Computed values

Q: What does r2SCAN meta-GGA give for C diffusion along the coincidence interface of Cu(111) with bcc Ta(110) (near-coincidence match 14:10, rotated through 10.2°, Ta layer strained in plane by 3.1% and -2.7%) (remark: this method missed its lab check; an idealized interface; may depend on the cell's width; the defect probably lies lower away from the interface)?
A: The relative energy of interstitial C, referenced to the most stable C state there is 0.00 eV.